Calculated properties

PBEsol+DMFT predicts that Mn₂CoZn in P4mm (+1.5% biaxial strain in the (100) plane) has a largest lasting moment of a d shell in the paramagnet of 3.559 μB and a largest instantaneous moment of a d shell of 3.692 μB.

PBEsol+DMFT gives MnNi₇ in Fm3̄m (-2.25% biaxial strain in the (001) plane, other dimensions held) a largest lasting moment of a d shell in the paramagnet of 3.456 μB and a largest instantaneous moment of a d shell of 3.630 μB.

PBEsol+DMFT gives Nb₂GaC in R3m a largest lasting moment of a d shell in the paramagnet of 0.089 μB, a largest instantaneous moment of a d shell of 1.694 μB and a mass enhancement of the quasiparticles of 1.079.

PBEsol+DMFT gives Cd3Mn3Se4Te2 in P3m1 (on the lattice of Mg3Mn3Se4Te2) a largest lasting moment of a d shell in the paramagnet of 4.817 μB and a largest instantaneous moment of a d shell of 4.835 μB.

PBEsol+DMFT predicts that HfRhBi in F-43m has a largest lasting moment of a d shell in the paramagnet of 0.021 μB and a largest instantaneous moment of a d shell of 1.156 μB.

PBEsol+DMFT gives Sr₂TiRuO₆ in I4/m (at 20 GPa) a largest lasting moment of a d shell in the paramagnet of 1.437 μB and a largest instantaneous moment of a d shell of 1.928 μB.

PBEsol+DMFT predicts that TiCuAl₂ in P4/mmm has a largest lasting moment of a d shell in the paramagnet of 0.158 μB, a largest instantaneous moment of a d shell of 1.675 μB and a mass enhancement of the quasiparticles of 1.144.

PBEsol+DMFT gives B2 TiCo (+2% biaxial strain in the (110) plane) a largest lasting moment of a d shell in the paramagnet of 0.504 μB, a largest instantaneous moment of a d shell of 1.627 μB and a mass enhancement of the quasiparticles of 1.743.

PBEsol+DMFT predicts that HfNbRuCu in Pmmm has a largest lasting moment of a d shell in the paramagnet of 0.042 μB, a largest instantaneous moment of a d shell of 1.754 μB and a mass enhancement of the quasiparticles of 1.092.

PBEsol+DMFT gives spinel Ni₂GeO₄ (at 12 GPa) a largest lasting moment of a d shell in the paramagnet of 1.860 μB and a largest instantaneous moment of a d shell of 1.897 μB.

PBEsol+DMFT predicts that Hf₂ZrRh in P4/mmm has a largest lasting moment of a d shell in the paramagnet of 0.058 μB, a largest instantaneous moment of a d shell of 1.231 μB and a mass enhancement of the quasiparticles of 1.025.

PBEsol+DMFT gives Rh3NiGa2 in P-3m1 (+0.75% shear strain between [0001] and [11-20]) a largest lasting moment of a d shell in the paramagnet of 0.579 μB, a largest instantaneous moment of a d shell of 1.190 μB and a mass enhancement of the quasiparticles of 1.830.

PBEsol+DMFT predicts that Zr₃NbGa₂C₂ in P3m1 has a largest lasting moment of a d shell in the paramagnet of 0.092 μB, a largest instantaneous moment of a d shell of 1.695 μB and a mass enhancement of the quasiparticles of 1.030.

PBEsol+DMFT gives TaNiSi₄ in R3̄m a largest lasting moment of a d shell in the paramagnet of 0.015 μB, a largest instantaneous moment of a d shell of 0.965 μB and a mass enhancement of the quasiparticles of 1.012.

PBEsol+DMFT gives AlCo2Ni in P4/mmm a largest lasting moment of a d shell in the paramagnet of 0.722 μB, a largest instantaneous moment of a d shell of 1.541 μB and a mass enhancement of the quasiparticles of 2.110.

PBEsol+DMFT predicts that CrCo₂ in C2/m (on the lattice of CrRh2) has a largest lasting moment of a d shell in the paramagnet of 2.286 μB, a largest instantaneous moment of a d shell of 3.078 μB and a mass enhancement of the quasiparticles of 3.221.

PBEsol+DMFT predicts that Y₃PdAg₂ in P4/mmm has a largest lasting moment of a d shell in the paramagnet of 0.013 μB, a largest instantaneous moment of a d shell of 0.745 μB and a mass enhancement of the quasiparticles of 1.002.

PBEsol+DMFT gives VO in P6̄2m a largest lasting moment of a d shell in the paramagnet of 1.431 μB, a largest instantaneous moment of a d shell of 2.224 μB and a mass enhancement of the quasiparticles of 2.500.

PBEsol+DMFT predicts that MoPt2Se4Te2 in C2/m has a largest lasting moment of a d shell in the paramagnet of 2.293 μB and a largest instantaneous moment of a d shell of 2.720 μB.

PBEsol+DMFT gives Heusler MnCo2Si in Fm-3m (-0.5% biaxial strain in the (001) plane) a largest lasting moment of a d shell in the paramagnet of 3.280 μB and a largest instantaneous moment of a d shell of 3.484 μB.

PBEsol+DMFT predicts that TaW₂Ti in Pm has a largest lasting moment of a d shell in the paramagnet of 0.188 μB, a largest instantaneous moment of a d shell of 1.603 μB and a mass enhancement of the quasiparticles of 1.081.

PBEsol+DMFT gives TaNiSi in F4̄3m a largest lasting moment of a d shell in the paramagnet of 0.031 μB, a largest instantaneous moment of a d shell of 1.035 μB and a mass enhancement of the quasiparticles of 1.056.

PBEsol+DMFT predicts that V₂MoRu in Fm3̄m has a largest lasting moment of a d shell in the paramagnet of 0.037 μB, a largest instantaneous moment of a d shell of 1.814 μB and a mass enhancement of the quasiparticles of 1.171.

PBEsol+DMFT predicts that HfTiN2Br2 in P2/m has a largest lasting moment of a d shell in the paramagnet of 0.045 μB and a largest instantaneous moment of a d shell of 1.307 μB.